Calculated properties

compound	symmetry	system	theory	remark	result
alpha-quartz SiO2	P3221	Al on Si's site, charge +1, spin 1, about C2 symmetry, nucleus: Si with 4 O at 1.59 to 1.69 Å, 1.69 Å from the atom with the most spin, mean of 2 alike	PBEsol on HSE06 geometries	HSE06, which gave the structure, may spread the hole too far	net spin on the atom (in its Voronoi cell) -0.008 electrons
InP	-	Va_P–Va_In complex, charge +1, spin 1/2, about Cs symmetry, nucleus: In with 4 P at 2.53 to 2.58 Å, 2.55 Å from the atom with the most spin, mean of 2 alike	HSE06 hybrid DFT	-	net spin on the atom (in its Voronoi cell) 0.006 electrons; net s spin on the atom (in its PAW sphere) -0.004 electrons; net p spin on the atom (in its PAW sphere) -0.001 electrons; net d spin on the atom (in its PAW sphere) 0.010 electrons
monoclinic HfO2	P21/c, monoclinic	Ni_Hf, charge +1, spin 1/2, about C1 symmetry, nucleus: Hf with 7 O at 2.04 to 2.37 Å, 2.37 Å from the atom with the most spin	PBEsol on HSE06 geometries	a lower, rearranged state exists; the ground state is unsure	net spin on the atom (in its Voronoi cell) -0.008 electrons
β-Si3N4	P63/m	O on N's site next to P on Si's site, charge -1, spin 1/2, on the N site with 3 Si at a mean 1.73 Å, about C1 symmetry, nucleus: Si with 4 N at 1.73 to 1.76 Å, 2.99 Å from the atom with the most spin	DD-PBE0 on HSE06 geometries	this charge is never the stable one	net spin on the atom (in its Voronoi cell) 0.008 electrons
InGaZnO4	P2/m	Fe on Ga's site, Ga and Zn ordered in rows, charge +1, spin 2, about Cs symmetry, nucleus: In with 6 O at 2.13 to 2.33 Å, 3.66 Å from the atom with the most spin, mean of 2 alike	r2SCAN on HSE06 geometries	-	net spin on the atom (in its Voronoi cell) 0.003 electrons
Si	-	Ir_i, charge 0, spin 1/2, about Cs symmetry, nucleus: Si with 4 Si at 2.33 to 2.52 Å and 1 Ir at 2.44 Å, 3.96 Å from the atom with the most spin, mean of 2 alike	DD-PBE0 on HSE06 geometries	-	net spin on the atom (in its Voronoi cell) 0.028 electrons
beta-Ga2O3	C2/m, monoclinic	P_O, charge 0, spin 1/2, on the O site with 3 Ga at a mean 1.91 Å, about Cs symmetry, nucleus: P with 3 Ga at 2.20 to 2.28 Å, part of the defect and with the most spin	PBEsol on HSE06 geometries	this charge is never the stable one	net spin on the atom (in its Voronoi cell) 0.596 electrons
AlN	-	P_Al, charge -3, spin 1/2, about C1 symmetry, nucleus: P with 1 N at 1.81 Å and 3 Al at 2.43 to 2.55 Å, part of the defect and with the most spin	HSE06 hybrid DFT	this charge is never the stable one	net spin on the atom (in its Voronoi cell) 0.519 electrons; net s spin on the atom (in its PAW sphere) 0.024 electrons; net p spin on the atom (in its PAW sphere) 0.319 electrons; net d spin on the atom (in its PAW sphere) 0.006 electrons
m-ZrO2	-	Va_O–Cl_O complex, charge -2, spin 1/2, on the O site with 4 Zr at a mean 2.21 Å and the O site with 3 Zr at a mean 2.09 Å, about C1 symmetry, nucleus: Zr with 5 O at 2.13 to 2.45 Å and 1 Cl at 2.41 Å, 3.19 Å from the atom with the most spin	DD-PBE0 on HSE06 geometries	-	net spin on the atom (in its Voronoi cell) 0.205 electrons
zinc-blende SiGe	-	Va_Si–P_Si complex, an ordered alloy, charge 0, spin 1/2, about C1 symmetry, nucleus: Si with 4 Ge at 2.40 to 2.41 Å, 2.4 Å from the atom with the most spin	r2SCAN on HSE06 geometries	the ground state is unsure	net spin on the atom (in its Voronoi cell) 0.041 electrons
4H-SiC	-	O_i–Va_Si complex, 4H polytype, charge +1, spin 1/2, on the hexagonal site of Si, about Cs symmetry, nucleus: Si with 4 C at 1.88 to 1.89 Å, 4.59 Å from the atom with the most spin	r2SCAN on HSE06 geometries	a lower, rearranged state exists	net spin on the atom (in its Voronoi cell) 0.007 electrons
orthorhombic Si2N2O	Cmc21, orthorhombic	H_i–B_Si complex, charge +1, spin 1/2, about C1 symmetry, nucleus: Si with 1 O at 1.61 Å and 3 N at 1.69 to 1.80 Å, 1.8 Å from the atom with the most spin	HSE06 hybrid DFT	-	net spin on the atom (in its Voronoi cell) -0.003 electrons; net s spin on the atom (in its PAW sphere) -0.003 electrons; net p spin on the atom (in its PAW sphere) -0.008 electrons; net d spin on the atom (in its PAW sphere) 0.002 electrons
GaAs	-	Va_As–N_As complex, charge 0, spin 1/2, about C1 symmetry, nucleus: Ga with 1 N at 2.07 Å and 2 As at 2.56 Å, with the most spin	r2SCAN on HSE06 geometries	this charge is never the stable one	net spin on the atom (in its Voronoi cell) 0.398 electrons
GaN	-	Va_N–Fe_Ga complex, charge +3, spin 5/2, about C3v symmetry, nucleus: Ga with 4 N at 1.93 to 1.97 Å, 3.29 Å from the atom with the most spin, mean of 6 alike	HSE06 hybrid DFT	-	net spin on the atom (in its Voronoi cell) 0.011 electrons; net s spin on the atom (in its PAW sphere) 0.003 electrons; net p spin on the atom (in its PAW sphere) 0.006 electrons; net d spin on the atom (in its PAW sphere) 0.005 electrons
α-quartz GeO2	-	B_Ge, charge 0, spin 1/2, about C1 symmetry, nucleus: Ge with 4 O at 1.73 to 1.78 Å, 1.78 Å from the atom with the most spin	DD-PBE0 on HSE06 geometries	-	net spin on the atom (in its Voronoi cell) -0.006 electrons
HfSiO4	I41/amd	vacancy of Hf, charge -1, spin 1/2, about C1 symmetry, nucleus: Hf with 8 O at 1.97 to 2.36 Å, 2.36 Å from the atom with the most spin	r2SCAN on HSE06 geometries	this charge is never the stable one	net spin on the atom (in its Voronoi cell) -0.009 electrons
HfZrO4	Pc	vacancy of Hf next to a vacancy of O, polar orthorhombic phase, Hf and Zr in alternate (001) planes, charge -3, spin 1/2, on the O site with 2 Hf and 1 Zr at a mean 2.11 Å, about C1 symmetry, nucleus: Zr with 7 O at 2.04 to 2.28 Å, 3.55 Å from the atom with the most spin	HSE06 hybrid DFT	-	net spin on the atom (in its Voronoi cell) 0.011 electrons; net s spin on the atom (in its PAW sphere) 0.004 electrons; net d spin on the atom (in its PAW sphere) 0.008 electrons
C-type Y2O3	-	N_O, charge +3, spin 1, about C1 symmetry, nucleus: Y with 6 O at 2.13 to 2.63 Å, 3.39 Å from the atom with the most spin	PBEsol on HSE06 geometries	this charge is never the stable one	net spin on the atom (in its Voronoi cell) 0.007 electrons